Calculated properties

Compound & System & Method & Lowest Hirshfeld spin population on one dimethylamido ligand & Highest Hirshfeld spin population on one dimethylamido ligand \\
\hline
gaseous SiBr(NMe2)3⁺ & doublet, cation of: bromotris(dimethylamino)silane & ωB97X-D3(BJ) & 0.00 & 0.49 \\
gaseous SiMe(NMe2)3⁺ & doublet, cation of: tris(dimethylamino)(methyl)silane & ωB97X-D3(BJ) & 0.00 & 0.49 \\
gaseous SiH(NMe2)2 & name: bis(dimethylamido)hydridosilicon & ωB97X-D3(BJ) & 0.10 & 0.15 \\
gaseous TiCl2(NMe2)2⁺ & doublet, cation of: dichlorobis(dimethylamido)titanium & ωB97X-D3(BJ) & 0.39 & 0.81 \\
gaseous Hf(NH2)(NMe2)3⁺ & doublet, cation of: amidotris(dimethylamido)hafnium & ωB97X-D3(BJ) & 0.03 & 0.91 \\
gaseous BCl(NMe2)2⁺ & doublet, cation of: chlorobis(dimethylamino)borane & ωB97X-D3(BJ) & 0.03 & 0.90 \\